DFT results

An isolated sheet of Bi3Sb2AsSe3Te6 was studied in DFT (PBEsol), where its computed energy band gap equals 0.72 eV.

Within DFT (PBEsol), the (001) surface of alpha-cristobalite SiO2 in P41212 (7.0 Å film) is found to have a surface energy of 2.04 J m-2. In the lab, SiO2 (amorphous) shows a mean surface energy of 0.26 J/m² (296 K, total surface energy (enthalpy), heat of solution).

Within HSE06 hybrid DFT, an isolated sheet of aurous sulfate in Fddd (2 ML) is found to have a computed Eg^dir of 3.075 eV.

Within DFT (PBEsol), ordered Ta0.75Nb0.25 in Fm-3m is found to have an electronic DOS in a window of about ±0.4 eV centered on the Fermi energy of 1.298 states/eV per atom, a Voigt–Reuss–Hill shear modulus of 61.30 GPa, an isotropic Young's modulus in the Voigt–Reuss–Hill (VRH) scheme of 167.0 GPa, a highest zone-center phonon frequency of the computed cell of 191.7 1/cm and an enthalpy of mixing ΔH_mix with respect to pure Im-3m niobium and Im-3m tantalum of 1.530 meV/atom.

Within DFT-LDA, ordered In0.5Ga0.5P0.5As0.5 in Cm is found to have a computed energy of the lowest unoccupied state relative to the highest occupied state of 0.116 eV.

A Cu-for-Fe substitution (8-fold site) in NiCo2Fe3 in P4/mmm (8.33% Cu-doped, under -3% (001) epitaxial strain) was studied in revPBE, where its electronic DOS in a window of about ±0.4 eV centered on the Fermi energy equals 0.917 states/eV per atom, its spin polarization near the Fermi level equals -63.75 %, its cell spin magnetic moment equals 46.92 μB and its max. atomic spin moment ms equals 2.814 μB.

Within DFT (PBE), the (010) face of ordered Sn0.5Ge0.5O2 in P2_1/c (9.9 Å thin film) is found to have a surface energy of 1.06 J m-2.

Within DFT (PBE), SiGe2N4 in Imma (remark: doubtful: it includes the strain energy of another functional's geometry) is found to have a formation energy per atom of -0.28 eV/atom.

Within DFT (PBE), the (110) face of zinc-blende Sn0.5Ge0.5 (H-passivated thin film, t = 6.6 Å) is found to have an EA of 3.81 eV.

The (100) surface of LiBiSeTe in Pmn21 (6.7 Å film) was studied in optB88-vdW, where its EA equals 4.46 eV.

Within DFT (PBEsol), ordered AlSb0.5As0.5 in P-4m2 (remark: doubtful) is found to have a static k value of 13.0.

Co3Pd2 in I4/mmm was studied in MACE-MPA-0 (machine-learned potential), where its formation energy per atom equals 0.05 eV/atom.

Mn2CdSi in P4/mmm was studied in PET-OMat-S (machine-learned potential), where its elastic constant C44 equals 65.43 GPa, its Voigt-Reuss-Hill Poisson ratio ν_VRH equals 0.386, its polycrystalline longitudinal elastic wave velocity vl equals 4.532 km/s, its polycrystalline transverse sound velocity equals 1.951 km/s and its Debye characteristic temperature from elastic data equals 272.1 K.

The (010) surface of PtNiSi2 in Pmn21 (16.2 Å film) was studied in r2SCAN meta-GGA, where its work function equals 4.95 eV.

Within HSE06@PBE, the (11-20) face of ordered CdS0.5Se0.5 in R3m (6.4 Å thin film) is found to have a computed energy band gap of 2.38 eV.

The (010) surface of IrPt in Pmmn (5.8 Å film) was studied in DFT (PBE), where its work function equals 5.53 eV.

Within r2SCAN meta-GGA, the (11-20) surface of Ga2AlB2P5 in R3m (7.2 Å film) is found to have a VBM depth below vacuum of 5.54 eV.

A neutral S vacancy in B1 lead sulphide (cell size N_atoms = 32) was studied in MS2, where its computed energy of the lowest unoccupied state relative to the highest occupied state equals 0.000 eV.

Within MS2, an isolated sheet of 2H-cadmium diiodide in P-3m1 (3 ML) is found to have an EA of 3.80 eV.

A neutral single vacancy (site 2 of 2) in metallic rhodium in P6_3/mmc (cell size N_atoms = 36) was studied in r2SCAN meta-GGA, where its electronic DOS in a window of about ±0.4 eV centered on the Fermi energy equals 1.460 states/eV per atom.

Within PBE+D3(BJ), ordered Mg0.25Cd0.25Zn0.5Te in Cm (remark: doubtful: it includes the strain energy of another functional's geometry) is found to have a formation energy per atom of -0.46 eV/atom.

The (110) face of GaAgCs2F6 in Fm-3m (6.4 Å thin film) was studied in DFT (PBE), where its EA equals 3.60 eV.

An isolated sheet of diarsenic trisulfide was studied in revPBE+D3(BJ), where its EA equals 3.66 eV.

Within r2SCAN meta-GGA, NiCoMn2P2 in P2_1/m is found to have an electronic DOS in a window of about ±0.4 eV centered on the Fermi energy of 0.459 states/eV per atom, a spin polarization near the Fermi level of -25.71 % and a max. atomic spin moment ms of 2.908 μB.